Compound	Symmetry	Case	Method	Strain energy Es [meV atom⁻¹]	Mean biaxial stress (tension positive) [GPa]
β-molybdenum digermanide	I4/mmm, tetragonal	-1% (001) biaxial strain	PET-OMat-S (machine-learned potential)	3.492	-3.671
cristobalite-type germanium dioxide	P4_12_12, tetragonal	+1.6% (110) biaxial strain, out-of-plane dimension fixed	PBE+D3(BJ)	1.106	0.773